Simulation summary

At the PBE level, Zr$_{3}$TaSe$_{6}$ (space group P6$_{3}$22) shows a calculated density of 6.76 g/cm³, a decomposition energy (negative if stable) of 31 meV/atom, a cohesive energy E$_{c}$ of 5.45 eV/atom and a density of states at the Fermi level of 0.46 per eV per atom. At the r²SCAN+rVV10 level, TaNbB$_{2}$O$_{8}$ (space group I$\bar{4}$m2) shows a calculated density of 6.65 g/cm³, a decomposition energy (negative if stable) of 0 meV/atom and a cohesive energy E$_{c}$ of 7.13 eV/atom. At the PBE level, KMnO2 (space group I-42d) shows a calculated density of 3.34 g/cm³, a decomposition energy (negative if stable) of 94 meV/atom, a cohesive energy E$_{c}$ of 4.35 eV/atom and a density of states at the Fermi level of 0.18 per eV per atom. According to PBEsol, CaRu$_{2}$P$_{2}$ (space group I4/mmm) has a calculated density of 6.45 g/cm³ and a density of states at the Fermi level of 0.28 per eV per atom.